Mg12In3Sn [P4/mmm] by DFT (r2SCAN) → reflectivity (450 nm) 80 %, reflectivity (550 nm) 79 %, reflectivity (633 nm) 80 %, reflectivity (650 nm) 80 %
Zn$_3$AuPdNiZr$_3$ [P$\bar{6}$, No. 174] by DFT (r2SCAN) → reflectivity (450 nm) 54 %, reflectivity (550 nm) 57 %, reflectivity (633 nm) 61 %, reflectivity (650 nm) 61 %